DFT results

- GeIn2Te4 in R3m, #160: rev-vdW-DF2 DOS within ~0.2 eV of E_F 0.258 states/eV per atom